Simulation summary

We ran DFT-r2SCAN on Hf2Zn2In [Cmmm] and found that its ε2^inter(0.5 eV) is 29, its ε2^inter(0.75 eV) is 25, its ε2^inter(1 eV) is 29, its ε2^inter(1.25 eV) is 28, its ε2^inter(1.5 eV) is 27 and its ε2^inter(2 eV) is 21. When LaPd2Sn2 [I4/mmm] is calculated with DFT-r2SCAN, the ε2^inter(3 eV) is 9.0 and the ε2^inter(5 eV) is 9.1. When SrPd2Al10 [Cmcm] is calculated with DFT-r2SCAN, the ε2^inter(0.5 eV) is 135, the ε2^inter(0.75 eV) is 83, the ε2^inter(1 eV) is 60, the ε2^inter(1.25 eV) is 51, the ε2^inter(1.5 eV) is 45 and the ε2^inter(2 eV) is 30. When Ca3YPd8 [R3m] is calculated with DFT-r2SCAN, the ε2^inter(3 eV) is 11 and the ε2^inter(5 eV) is 5.2. When La2Ni4GeP3 [P4mm] is calculated with DFT-r2SCAN, the ε2^inter(3 eV) is 11 and the ε2^inter(5 eV) is 9.8. We ran DFT-r2SCAN on RhIrPt2 [Pmm2] and found that its ε2^inter(3 eV) is 13 and its ε2^inter(5 eV) is 4.1. We ran r²SCAN+rVV10 on CdTlSb [Pnma] and found that its ε2^inter(3 eV) is 24 and its ε2^inter(5 eV) is 4.6. When Cu3Al [Pm-3n] is calculated with DFT-r2SCAN, the ε2^inter(3 eV) is 14 and the ε2^inter(5 eV) is 6.9. When MgTi2Rh3 [P4/mmm] is calculated with DFT-r2SCAN, the ε2^inter(3 eV) is 21 and the ε2^inter(5 eV) is 11. When Y2CuZn2 [Immm] is calculated with DFT-r2SCAN, the ε2^inter(0.5 eV) is 61, the ε2^inter(0.75 eV) is 52, the ε2^inter(1 eV) is 45, the ε2^inter(1.25 eV) is 30, the ε2^inter(1.5 eV) is 24 and the ε2^inter(2 eV) is 15. We ran DFT-r2SCAN on Sc6IrPt5 [Cmmm] and found that its ε2^inter(3 eV) is 3.9 and its ε2^inter(5 eV) is 18. We ran DFT-r2SCAN on NbV3W4 [P4/mmm] and found that its ε2^inter(3 eV) is 20 and its ε2^inter(5 eV) is 23. When Sc2Cu2Bi [P4/mbm] is calculated with DFT-r2SCAN, the ε2^inter(0.5 eV) is 23, the ε2^inter(0.75 eV) is 33, the ε2^inter(1 eV) is 44, the ε2^inter(1.25 eV) is 35, the ε2^inter(1.5 eV) is 23 and the ε2^inter(2 eV) is 23. We ran r²SCAN+rVV10 on Ni2BiS [Pmma] and found that its ε2^inter(0.5 eV) is 38, its ε2^inter(0.75 eV) is 25, its ε2^inter(1 eV) is 16, its ε2^inter(1.25 eV) is 17, its ε2^inter(1.5 eV) is 16 and its ε2^inter(2 eV) is 14. We ran DFT-r2SCAN on Y4SiSe3 [Cmmm] and found that its ε2^inter(3 eV) is 6.1 and its ε2^inter(5 eV) is 6.5. We ran DFT-r2SCAN on Ag2ZnGa [Fm-3m] and found that its ε2^inter(3 eV) is 8.7 and its ε2^inter(5 eV) is 2.6. We ran DFT-r2SCAN on Mg9In4 [I4/m] and found that its ε2^inter(3 eV) is 5.2 and its ε2^inter(5 eV) is 1.0. When HfRuGa [P-62m] is calculated with DFT-r2SCAN, the ε2^inter(3 eV) is 19 and the ε2^inter(5 eV) is 13. We ran DFT-r2SCAN on RhIr2Zn5 [I4/mmm] and found that its ε2^inter(3 eV) is 10 and its ε2^inter(5 eV) is 10. When V6PdAl [Pm-3] is calculated with DFT-r2SCAN, the ε2^inter(3 eV) is 18 and the ε2^inter(5 eV) is 9.3. When Mg2Ag2Bi [P4/mbm] is calculated with DFT-r2SCAN, the ε2^inter(0.5 eV) is 67, the ε2^inter(0.75 eV) is 45, the ε2^inter(1 eV) is 35, the ε2^inter(1.25 eV) is 38, the ε2^inter(1.5 eV) is 30 and the ε2^inter(2 eV) is 22. We ran DFT-r2SCAN on La2Cu7Al3 [P2/m] and found that its ε2^inter(3 eV) is 11 and its ε2^inter(5 eV) is 8.3. We ran DFT-r2SCAN on HfAuSi [Pnma] and found that its ε2^inter(0.5 eV) is 50, its ε2^inter(0.75 eV) is 33, its ε2^inter(1 eV) is 22, its ε2^inter(1.25 eV) is 19, its ε2^inter(1.5 eV) is 16 and its ε2^inter(2 eV) is 23. We ran DFT-r2SCAN on Sc2AgGa9 [P4/mmm] and found that its ε2^inter(3 eV) is 13 and its ε2^inter(5 eV) is 6.2. When LaPd8P2 [C2/m] is calculated with DFT-r2SCAN, the ε2^inter(3 eV) is 12 and the ε2^inter(5 eV) is 5.7. When Y4Pt2In5 [P2/m] is calculated with DFT-r2SCAN, the ε2^inter(3 eV) is 12 and the ε2^inter(5 eV) is 6.9. When HfTa3Ni2 [Fmm2] is calculated with DFT-r2SCAN, the ε2^inter(3 eV) is 16 and the ε2^inter(5 eV) is 11. We ran DFT-r2SCAN on Pd3ZnB [Cc] and found that its ε2^inter(3 eV) is 12 and its ε2^inter(5 eV) is 6.8. We ran r²SCAN+rVV10 on BiHfSe [C2/m] and found that its ε2^inter(0.5 eV) is 23, its ε2^inter(0.75 eV) is 38, its ε2^inter(1 eV) is 28, its ε2^inter(1.25 eV) is 23, its ε2^inter(1.5 eV) is 19 and its ε2^inter(2 eV) is 13. When YMg4Zn2 [Cmmm] is calculated with DFT-r2SCAN, the ε2^inter(0.5 eV) is 58, the ε2^inter(0.75 eV) is 39, the ε2^inter(1 eV) is 32, the ε2^inter(1.25 eV) is 34, the ε2^inter(1.5 eV) is 33 and the ε2^inter(2 eV) is 25. When Ba3Pd4As4 [C2/m] is calculated with DFT-r2SCAN, the ε2^inter(0.5 eV) is 35, the ε2^inter(0.75 eV) is 26, the ε2^inter(1 eV) is 17, the ε2^inter(1.25 eV) is 14, the ε2^inter(1.5 eV) is 12 and the ε2^inter(2 eV) is 7.5. We ran DFT-r2SCAN on CaZnIn4 [Cmcm] and found that its ε2^inter(0.5 eV) is 152, its ε2^inter(0.75 eV) is 84, its ε2^inter(1 eV) is 52, its ε2^inter(1.25 eV) is 40, its ε2^inter(1.5 eV) is 37 and its ε2^inter(2 eV) is 25.